compound & symmetry & functional & result \\
\hline
CuMnP$_{2}$S$_{6}$ & No. 5 & r²SCAN+rVV10 & density-of-states mass of the electrons 3.57 mₑ; electron mass in the lightest direction 1.08 mₑ; electron mass in the heaviest direction 7.71 mₑ; electrons' distance to the next band at their edge 1.81 eV; density-of-states mass of the holes 4.95 mₑ; hole mass in the lightest direction 1.34 mₑ \\
CdO$_{6}$Pb$_{2}$Te & No. 148 & DD-r²SCANH with spin-orbit coupling & excess of the least direct gap over the band gap by DD-r2SCANH 0.74 eV \\
LiORb & No. 64 & r²SCAN+U & net moment 0.00 μB per atom \\
MgPtSn & No. 131 & r²SCAN & energy of formation -0.73 eV per atom \\
Tc2BH & P-3m1 & r²SCAN & energy of formation 0.01 eV per atom \\
LiBI4 & I-4 & r²SCAN+rVV10 & lowest optical vibration at Γ 34 cm⁻¹; highest vibration at Γ, with the longitudinal shift 526 cm⁻¹ \\
F$_{5}$Na$_{3}$ & No. 164 & r²SCAN & density 2.58 g/cm³; energy above competing phases 35 meV/atom; cohesive energy 3.14 eV/atom \\
TiPd3 & I4/mmm & r²SCAN & phonon-limited resistivity at 300 K along the best direction in r2SCAN 11.94 μΩ cm; ratio of the highest to the lowest resistivity by direction in r2SCAN 1.33; phonon-limited resistivity at 77 K by Ziman's formula in r2SCAN 2.19 μΩ cm; rise of the phonon-limited resistivity with temperature at 300 K in r2SCAN 0.362 % per K; Drude lifetime of the electrons at 300 K in r2SCAN 21.4 fs; plasma energy in r2SCAN 4.00 eV \\
Rh6In2Sn3B2 & P-62m & r²SCAN, from the Fermi surface & mean plasma frequency 3.59 eV \\
GaO$_{6}$SbZn$_{2}$ & No. 146 & r²SCAN & net moment 0.00 μB per atom \\
C$_{3}$ScTa$_{2}$ & No. 164 & GGA-PBEsol & resistivity at 300 K 20.4 μΩ cm \\
Au2NdSi2 & I4/mmm & PBEsol, harmonic & top of the phonon spectrum by PBEsol 445 cm⁻¹; most imaginary phonon (negative, or 0 if there is none) by PBEsol 0 cm⁻¹; lowest optical phonon at Γ (negative if imaginary) by PBEsol 62 cm⁻¹; mean frequency of Au's vibrations by PBEsol 79 cm⁻¹; root-mean-square displacement of Au along one axis at 298 K by PBEsol 0.093 Å; root-mean-square displacement of Au along one axis at 0 K by PBEsol 0.0354 Å \\